{"formula": "Lu2Ge2O7", "sg": "C2/m", "case": "interstitial Cu", "xc": "the study of a defect (r2SCAN, against HSE06's band edges)", "defect formation energy for a midgap Fermi level, minimized over the allowed atomic chemical potentials [eV]": 1.34, "Cu_i formation energy (EF at midgap, elemental Cu reference) [eV]": 1.34}